Simulation summary

Q: What does TASK give for Ga_In defect near the interface between amorphous HfO2 and the amorphous In2O3 beneath it (a-In2O3 side of interface 1, d = 3.1 Å) (remark: one site in one model; shallow levels aren't counted)?
A: The q(E_F = E_VBM), a-In2O3 is 2 e and the stable charge state at the CBM of amorphous In2O3 is 0.00 e.